Crystal & Symmetry & Theory & Remark & Calculated E$_g$ sampled on the k-grid (possibly larger than the full-zone gap, set to 0 when less than 0.1 eV) [eV] \\
\hline
EuPd$_3$In$_3$ & Pmmn, #59 & PBE+U & - & 0.00 \\
Y$_4$Fe$_2$TiO$_{10}$ & I4/mmm, #139 & r²SCAN & - & 0.00 \\
NdNi₁₀Ga₃ & Fmm2, no. 42 & GGA-PBE & 4f levels left out & 0.00 \\
Ni$_3$PO$_7$ & R3m, #160 & PBE+U & - & 0.17 \\
Ca$_3$EuNi$_4$Ge$_3$ & Cmcm, #63 & PBE+U & - & 0.00 \\
MnCoAsP$_7$ & Cc, #9 & GGA-PBE & - & 0.00 \\
Rb$_3$MnFe$_2$F$_9$ & P4/mmm, #123 & r²SCAN & - & 0.90 \\
Ho$_2$V$_3$Au & P6$_3$/mmc, #194 & GGA-PBE & 4f levels left out & 0.00 \\
Co$_5$NiO$_8$ & R3m, #160 & r²SCAN & - & 0.99 \\